First-principles data

[r2SCAN+rVV10] SnGeBi2Se5 (R3m): volume per atom = 28 Å^3/atom
[OFR2] Lu₂PtPd intermetallic (#225): volume per atom = 19 Å^3/atom
[PBEsol] cesium sodium arsenide CsNa₂As (#225): volume per atom = 28 Å^3/atom
[r²SCAN] ordered Ba₁.₅Sr₀.₅SnTe₃ (#8): volume per atom = 39 Å^3/atom